(100)-oriented Si₀.₅Ge₀.₅ with a 2×1 surface whose dimer atoms each carry one H, etch step (*Ge)2(*SiH)Ge• + CF3I(g) → (*Ge)2(*SiH)GeI + CF3(g) (the dangling bond taking I from CF3I), 1.22 nm² surface cell; HSE06-D3(BJ)//r2SCAN+rVV10 (remark: its k-points omit Γ, so the gap may be too wide; one random arrangement of the alloy); calculated gap of the thin slab with its surface states (before the step): 1.23 eV; highest occupied level of the slab (before the step, relative to vacuum): -5.16 eV; lowest unoccupied level of the slab (before the step, relative to vacuum): -3.93 eV; calculated gap of the thin slab with its surface states (after the step, with any gaseous product gone): 2.06 eV; highest occupied level of the slab (after the step, with any gaseous product gone, relative to vacuum): -5.57 eV; lowest unoccupied level of the slab (after the step, with any gaseous product gone, relative to vacuum): -3.51 eV
α-cristobalite SiO₂(101) with a single-silanol density of 4.9 nm⁻², reaction Ga-O-H* + SiCl4 → Ga-O-SiCl3* + HCl (next cycle's ligand exchange; following O-H* + GaMe3 → O-GaMe2* + CH4 and then O-GaMe2* + H2O → O-GaMe(OH)* + CH4 and then O-GaMe(OH)* + H2O → O-Ga(OH)2* + CH4; the grafted Ga is bonded to one O and one OH of the surface), 1.63 nm² supercell; r2SCAN+rVV10 (remark: the starting surface has a lower form); calculated gap of the thin slab with its surface states (before the step): 6.06 eV; calculated gap of the thin slab with its surface states (after the step, with any gaseous product gone): 6.25 eV
Si(100)-2×1 with the dangling bond of every dimer atom saturated by one Br, etch step (*Si)2(*SiBr)SiBr + F2(g) → (*Si)2SiBrF + *SiBrF (F2 breaking the Si-Si dimer bond), 1.18 nm² surface cell; HSE06-D3(BJ)//r2SCAN+rVV10 (remark: its k-points omit Γ, so the gap may be too wide); calculated gap of the thin slab with its surface states (before the step): 1.93 eV; highest occupied level of the slab (before the step, relative to vacuum): -6.26 eV; lowest unoccupied level of the slab (before the step, relative to vacuum): -4.33 eV; calculated gap of the thin slab with its surface states (after the step, with any gaseous product gone): 2.04 eV; highest occupied level of the slab (after the step, with any gaseous product gone, relative to vacuum): -6.27 eV; lowest unoccupied level of the slab (after the step, with any gaseous product gone, relative to vacuum): -4.23 eV
amorphous Si₃N₄ with NH₂ and NH surface densities of 4.3 and 4.3 nm⁻², etch step (*N)SiF3 + HF(g) → *NH + SiF4(g) (HF breaking the last Si-N back bond, with a neighbouring group of the surface as the proton's relay; once the site has reacted with 2 HF), initial coordination shell of the reacting Si: 3 F at 1.58, 1.58 and 1.58 Å plus 1 N at 1.67 Å, scissile bond 1.67 Å, supercell area 1.16 nm²; r2SCAN+rVV10 (remark: one patch of a glass that a learned potential made; one site of one small amorphous model; the surface is metastable, as it has a lower form); calculated gap of the thin slab with its surface states (before the step): 3.96 eV
Ge(110) surface with each topmost Ge atom bonded to one H atom, etch step (*Ge)(*GeH)2GeH + NH3(g) → (*GeH)2GeH(NH2) + *GeH (NH3 breaking the Ge-Ge back bond), 1.36 nm² surface cell; HSE06-D3(BJ)//r2SCAN+rVV10 (remark: its k-points omit Γ, so the gap may be too wide); calculated gap of the thin slab with its surface states (before the step): 2.47 eV; highest occupied level of the slab (before the step, relative to vacuum): -5.14 eV; lowest unoccupied level of the slab (before the step, relative to vacuum): -2.67 eV; calculated gap of the thin slab with its surface states (with the products adsorbed): 2.49 eV